Compound, Space group, Case, Theory, Remark, Result
P on Si's site near the interface of SiO2 on Si(001) (model 3), -, "1.5 Å into the amorphous SiO2 from interface 2, at a site bonded to 4 O, Fermi level at the VBM of Si, against black P and Si", HISS, one site in one model; not checked against measurements, formation energy (charge +1) 2.74 eV
(0001) surface of β-Si3N4 bearing 6.0 NH2 and 6.0 NH per square nanometer, -, "band of the Si-N stretch of NH2 bonded to Si (2 modes per cell) at the reacting site after the step N-H* + SiPh(OMe)3 → N-SiPh(OMe)2* + MeOH, simulation cell of 1.5 nm²", r2SCAN+rVV10, not checked against measurements; the product may have lower forms, "infrared intensity (per cell, field normal to the surface) 26 km/mol"
gallium mononitride, -, "V_N-Li_Ga, charge +1, atom: N with 3 Ga at 1.88 to 1.90 Å and 1 Li at 1.93 Å, 1.9 Å from the defect", HSE06 ΔSCF on r2SCAN geometries, such values missed their lab check, core-level N 1s binding-energy shift (relative to the perfect crystal) -0.74 eV
anatase titanium(IV) oxide, I41/amd, "Co_Ti, charge +2, spin 3/2, about C1 symmetry, nucleus: Co with 6 O at 1.76 to 1.93 Å, part of the defect and with the most spin", PBEsol on HSE06 geometries, "not checked against measurements; a lower, rearranged state exists; another electronic state than HSE06's", quadrupole coupling eQVzz/h of ⁵⁹Co -44.9 MHz
zinc blende polymorph of AlN with an anion-site P fraction of 8.33%, -, "supercell of Al48P4N44, σij = 0 for all components", r2SCAN+rVV10, not checked against measurements, lattice constant a 4.451 Å
Nb4N3, I4/mmm, "vacancy-assisted manganese migration, substitutional on the Nb site, paired with V_Nb", r2SCAN meta-GGA, not checked against measurements, solute-vacancy binding energy (positive if they attract) 0.09 eV
surface-fluorinated monoclinic ZrO2(-111) (F coverage: 18.0 atoms/nm²), -, "reaction Zr* + 4 F* + 4 CH4(g) → Zr vacancy + Zr(CH3)4(g) + 4 HF(g) at a top Zr atom (originally bonded to 6 F; already out on the surface, 6.4 Å from its lattice site), 1.33 nm² supercell with the surface rebuilt", RPBE//r2SCAN+rVV10, "r2SCAN+rVV10 missed its lab check on which materials etch; the surface has many rebuilt forms, and lower ones may exist; the surface is metastable, as it has a lower form", overall reaction energy per atom removed 10.67 eV
A-lanthanum sesquioxide, -, "O_i-Hf_La, lowest formation energy configuration for each q", HSE06 hybrid DFT, not checked against measurements, "relaxation volume (charge +1, Fermi level at the valence band top) 3.4 Å³; relaxation volume (charge +1, Fermi level at the conduction band bottom) 4.3 Å³; slope of the formation energy with tensile biaxial strain in the (001) plane (charge +1, Fermi level at the valence band top) 54 meV/%; slope of the formation energy with tensile strain under uniaxial stress along [100] (charge +1, Fermi level at the valence band top, minimum over orientations) -35 meV/%; slope of the formation energy with tensile strain under uniaxial stress along [100] (charge +1, Fermi level at the valence band top, maximum over orientations) 74 meV/%"
O vacancy defect near the interface of an amorphous SiO2 film with a β-Ga2O3(-201) substrate, -, "1.7 Å into the β-Ga2O3 from interface 1, total charge 0, reaction: the O vacancy + H2 → 2 H on its cations", r2SCAN+rVV10, one path at one site in one model; not checked against measurements, energy of the transition state relative to the neutral site alone and H2 in the gas 2.02 eV; energy of the final state relative to the neutral site alone and H2 in the gas 0.08 eV
rhodium monosilicide, Pnma, "Cu_i diffusion, lattice parameters b < a < c", r2SCAN meta-GGA, -, Bader charge of Cu (at the transition state) -0.08 e; magnetic moment of Cu (at the transition state) 0 μB; relaxation volume (at the transition state) 14.2 Å³; shortest Cu-Si distance (at the transition state) 2.19 Å; shortest Cu-Rh distance (at the transition state) 2.41 Å
reaction Ir(CH2CHCHCH2)(Cp)* → Ir(CH2CHCHCH2)* + (Cp)* on Ir(111) precovered with 7.4 O per nm², -, A = 1.61 nm², harmonic transition-state theory on r2SCAN+rVV10//rev-vdW-DF2, "the same calculation in rev-vdW-DF2 missed its lab check on clean surfaces' barriers; DFT didn't follow the whole path; may be too fast, as any rise to the separated fragments isn't counted", log10 of the forward rate constant in s⁻¹ (200 °C) -1.3; log10 of the forward rate constant in s⁻¹ (300 °C) 1.3; log10 of the forward rate constant in s⁻¹ (400 °C) 3.2
gallium monophosphide, -, "Be_Ga, charge -1, Td symmetry, local vibrational mode: the 2nd highest of 3, mostly of atoms other than the defect's Be, in a phonon gap", HSE06 at r2SCAN's lattice, "its lab check passed, but had no case like this", "harmonic wavenumber (64-site cell, one k-point) 321 cm-1"
gas-phase dissociative electron attachment e⁻ + MgCp(SiMe3) → Mg(SiMe3)⁻ + Cp, -, -, PBE0-D3(BJ)//ωB97X-D3(BJ), not checked against measurements, thermochemical threshold energy at 0 K 2.63 eV
reaction Mo(C6H6)2* → Mo(cyclo[CCHCHCHCHCH])(C6H6)* + H* on Mo/Si-terminated tetragonal MoSi2(110), -, -, harmonic transition-state theory on rev-vdW-DF2, this method missed its lab check on barriers, "log10 of the forward rate constant in s⁻¹ (200 °C) 9.9; log10 of the forward rate constant in s⁻¹ (300 °C) 10.4; log10 of the forward rate constant in s⁻¹ (400 °C) 10.7; log10 of the backward rate constant in s⁻¹ (300 °C, per site at unit coverages) -6.9; log10 of the reaction probability per collision from the gas (300 °C) 0.0"
the reaction Co(CO)3(NO)* → Co(CO)3* + NO* on Al/Co-terminated CoAl(110) precovered with 3.3 C2H5 per nm², -, 0.91 nm² cell, optB88-vdW//rev-vdW-DF2, "the same calculation in rev-vdW-DF2 missed its lab check on clean surfaces' barriers; the barrier may be too high, as the path starts above the reactants' lowest state; the program warned about an electronic state; the clean surface's value is doubtful", "energy of the transition state less that on the clean surface, both relative to the gas 0.39 eV"
amorphous In-Ga mixed oxide with a molar In-to-Ga ratio of 1:2, -, "In atom (bonded to 5 O; 3.80 Å from the defect) at interstitial H (charge -1; as H on metal; nearest metals Ga at 1.5 Å, Ga at 2.8 Å, Ga at 3.0 Å, Ga at 3.3 Å and In at 3.4 Å)", HSE06 on r2SCAN geometries, "such values missed their lab check, which had only other elements; a learned potential made the glass; usually not the lowest form at this charge", quadrupole coupling C_Q of ¹¹⁵In -256 MHz
V(N(CH3)2)4 + N2H4 → V(N(CH3)2)3(NH2NH) + HN(CH3)2 (gas phase), -, -, ωB97X-D3(BJ), -, "activation entropy at 298 K and 1 bar (from separated reactants, doublet path) -179.6 J/(mol K); zero-point contribution to the activation enthalpy (from separated reactants, doublet path) -0.8 kJ/mol"
amorphous In2O3 (a-In2O3), -, "O atom (bonded to 4 In; 2.72 Å from the defect) at an O vacancy (charge 0; the missing O was bonded to 4 In; nearest metals In at 1.7 Å, In at 2.2 Å, In at 2.3 Å, In at 2.6 Å and In at 3.8 Å)", r2SCAN meta-GGA, not checked against measurements; a learned potential made the glass; it may ionize in a larger cell; includes a lasting rearrangement of the glass; with the core hole its sign may differ, initial-state O 1s binding-energy shift (relative to its element's mean in the defect-free film) -0.08 eV; initial-state O 1s binding-energy shift (relative to the same atom without the defect) 0.06 eV
tungsten silicide, I4/mmm, "N_i diffusion, parallel to the (001) plane, where diffusion is fastest, p(N2) = 1 bar, dilute limit, compound formation neglected", r2SCAN + harmonic transition-state theory, not checked against measurements, log10 of the permeability in atoms/(m s) (100 °C) -38.1; log10 of the permeability in atoms/(m s) (400 °C) -13.2; log10 of the permeability in atoms/(m s) (800 °C) -1.6
amorphous Ga-Zn mixed oxide with a molar Ga-to-Zn ratio of 1:5, -, "Zn atom (bonded to 4 O; 2.82 Å from the defect) at interstitial H (charge -1; as H on metal; nearest metals Zn at 1.7 Å, Zn at 1.8 Å, Zn at 2.8 Å, Zn at 3.3 Å and Zn at 3.4 Å)", LAK on r2SCAN geometries, such values missed their lab check; a learned potential made the glass; usually not the lowest form at this charge, quadrupole coupling C_Q of ⁶⁷Zn -33.6 MHz
a-InGaZnO4 surface at a coverage of 6.9 OH/nm², -, "band of the O-H stretch of OH bonded to two Zn (one mode per cell) at the reacting site before the step O-H* + SiH3(NiPr2) → O-SiH3* + HNiPr2, simulation cell of 1.2 nm²", GGA-PBEsol, "such values missed their lab check in r2SCAN+rVV10; one small patch, and a learned potential made the glass", harmonic wavenumber 3642 cm-1
bare GaAs(110), -, "band of the symmetric Si-C stretch of CH3 bonded to Si (one mode per cell) at the reacting site after the step SiMe3(NMe2) → SiMe3* + NMe2*, 1.4 nm² cell", rev-vdW-DF2, the product may have lower forms, mean length of the stretching bonds 1.878 Å
aqueous [Hf(C6H4NO2)(OH)5]²⁻, -, "pentagonal bipyramidal, singlet, ligand bound by 1 carboxyl O and 1 ring N; ligand, in any protonation state: picolinate", B3LYP-D4/C-PCM with no outer waters, -, highest harmonic wavenumber 3839 cm-1
the aqueous equilibrium [Ge(OH)5]⁻ + C7H6O3 ⇌ [Ge(C7H4O3)(OH)3]⁻ + 2 H2O, -, "ligand, in any protonation state: salicylate", r2SCAN-D4/SMD//B3LYP-D4 with no outer waters, "not checked against measurements, and ωB97M-V/SMD's mean absolute error on binding constants is 9.3 log units", log10 of the equilibrium constant at 25 °C 5.7